First-principles data

crystal  space group  system  method  result
Hg2Nb2O6Se  C2, #5  gap: HSE06, wavelength: 589, thickness: 500  r2SCAN with independent particles and HSE06's gap  spread of the onset of absorption between polarisations 0.24 eV; absorption coefficient at 589 nm 0.00 per μm; limiting solar efficiency of a film 500 nm thick 2.3 %; electronic permittivity by independent particles 5.93; Abbe number 15.6
InGeTe3  P-31m, #162  -  an independent-particle absorption spectrum (r2SCAN+rVV10, shifted to G0W0's gap)  spread of the onset of absorption between polarisations 0.11 eV; limiting solar efficiency of a film 500 nm thick 20.1 %; absorption coefficient at 1064 nm 0.00 per μm; birefringence at 1064 nm 0.387; refractive index at 1064 nm 3.61; theoretical height of the onset of absorption above the band gap 0.49 eV
SrSn4Ta4O15 (strontium tin tantalum oxide)  P-3m1, #164  gap: G0W0, wavelength: 285, thickness: 500  r2SCAN with independent particles and G0W0's gap  spread of the onset of absorption between polarisations 0.14 eV; absorption coefficient at 285 nm 10.86 per μm; electronic permittivity by independent particles 4.80; Abbe number 19.7
POBr9  P-1, #2  -  r2SCAN+D4 with independent particles and HSE06's gap  spread of the onset of absorption between polarisations 0.03 eV
Li3Ge4Cl11  C2  gap: HSE06, wavelength: 589, thickness: 500  r2SCAN+D4 with independent particles and HSE06's gap  spread of the onset of absorption between polarisations 0.72 eV; absorption coefficient at 589 nm 0.00 per μm; electronic permittivity by independent particles 4.01; Abbe number 10.7
NbOBr2  P-1, #2  -  r2SCAN+D4 with independent particles and HSE06's gap  spread of the onset of absorption between polarisations 1.39 eV
BaWO2F4  Cm  gap: HSE06, wavelength: 589, thickness: 500  r2SCAN with independent particles and HSE06's gap  spread of the onset of absorption between polarisations 0.31 eV; absorption coefficient at 589 nm 0.00 per μm; limiting solar efficiency of a film 500 nm thick 0.0 %; electronic permittivity by independent particles 2.96; Abbe number 45.2
α-GeSe  Pnma  -  r2SCAN+D4 with independent particles and HSE06's gap  spread of the onset of absorption between polarisations 0.42 eV